With LAK on r2SCAN geometries, we obtain for a Ga atom (bonded to 5 O; 3.68 Å from the defect) at an O vacancy holding one H (charge +1; as H on metal; the missing O was bonded to 2 In and 2 Zn; nearest metals Zn at 2.0 Å, In at 2.1 Å, In at 2.1 Å, Ga at 3.7 Å and Ga at 3.7 Å) in In-Ga-Zn oxide (amorphous, 5:1:6 metal atomic ratio) (remark: such values missed their lab check; a learned potential made the glass; includes a lasting rearrangement of the glass) a quadrupole interaction constant C_Q of the ⁷¹Ga nucleus of 10.7 MHz.